La8RhZn2 [#12] by DFT-r2SCAN → mean Bader charge (La) 0.67 e, mean Bader charge (Rh) -2.16 e, mean Bader charge (Zn) -1.60 e